First-principles data

Formula  Space group  System  Method  Remark  Result
AlP (aluminium phosphide)  Pa3̄  neutral vacancy on the Al sublattice (V_Al), 32-atom cell, Al-rich  RPBE  doubtful: it includes the strain energy of another functional's geometry  formation energy 3.5 eV
B20 cobalt monosilicide  P2₁3  neutral vacancy on the Co sublattice (V_Co), 32-atom cell, Co-rich  PBE  -  formation energy 1.5 eV
Ti2Se3Te  P3m1  As substituting for Se (site 3 of 3), 1 in 12  LDA  -  substitution energy 1.5 eV
YMnAs₂(100) surface  P4/nmm  7.7 Å film  PBE  -  ⟨dNN⟩ 2.566 Å; film thickness (nucleus to nucleus) 5.992 Å; shortest interatomic distance 2.355 Å